Simulation summary

According to HSE06 + Boltzmann transport with a constant mean free path, LuMo6S8 in R-3 (r2SCAN structure) (remark: the same calculation in r2SCAN missed its lab check; so anisotropic that a polycrystal's value can lie far from the mean) has an apparent carrier concentration from the magnitude of the mean Hall coefficient at 295 K of 0.396 ×10²² cm⁻³ and a μH/λ at 295 K (mean free path λ in nm) of 3.32 cm²/Vs. At the r2SCAN level, Al segregated at the Σ7 (21-30)[0001] symmetric tilt grain boundary in hcp Ru (Γ = 1/0.61 atoms/nm²) (remark: not checked against measurements; the host has moments that may be an artifact) shows an E_seg^FS (substitutional site in bulk Ru → as-cleaved surface site, negative = bound) of -1.12 eV. At the ωB97X-D3(BJ) level, gaseous NbO2F⁺ (doublet, cation of: fluorodioxoniobium) shows a Hirshfeld atomic charge of Nb of 1.45 e, an algebraically smallest Hirshfeld charge of an individual oxygen atom of -0.20 e, a maximum Hirshfeld partial charge among the O atoms of -0.08 e, a Hirshfeld atomic charge of F of -0.17 e, a Hirshfeld ρs(Nb) of -0.09 and a minimum O atomic spin population (Hirshfeld) of 0.21. At the LAK + Landauer transport level, the Σ57 (871)[-111] symmetric tilt grain boundary in fcc Rh (remark: the same calculation in r2SCAN missed its lab check; a lower structure may exist) shows an areal resistance of 0.239 fΩ m², a 1 − T̄ (T̄ = mean electron transmission probability) of 35.9 % and a Landauer conductance divided by cross-sectional area of 1.501 ×10¹⁵ S/m². According to r2SCAN+rVV10//rev-vdW-DF2, the surface reaction Al(CH3)F2_ads → AlF2_ads + CH3_ads on Al3Ta(110), Al termination (remark: the same calculation in rev-vdW-DF2 missed its lab check) has a barrier height from the adsorbed reactant to the transition state of 1.04 eV and an ETS − E(gas-phase reactant) of -1.33 eV. At the r2SCAN level, a free-standing 1.1 nm thick (100) film of Mo in Im-3m (7 atomic layers, with 10.1 Cl atoms/nm² adsorbed in an ordered layer on the top face, 300 K, current along [001]) (remark: not checked against measurements; its moments are unsure; the adsorbed atoms are so close that they probably repel and overlap; a lower magnetic state may have been missed; for the clean film: magnetic here, unlike the bulk, perhaps spuriously; for the clean film: functionals differ widely on its moments) shows a ballistic conductance ratio G/G_clean (same crystallographic direction) of 0.994. At the CCSD(T)//ωB97X-D3(BJ) level, the gas-phase dissociative ionization e⁻ + SiF(NMe2) → Si(NMe2) + F⁺ + 2 e⁻ (remark: not checked against measurements) shows a thermochemical threshold at 0 K of 23.65 eV. According to rev-vdW-DF2//r2SCAN+rVV10, ZrCl4 adsorbed on bare W(110) surface (surface cell area 1.13 nm²) (remark: this method missed its lab check on desorption; the adsorbed molecule has a nearly broken bond) has a non-dissociative adsorption energy (negative if bound) of -3.03 eV.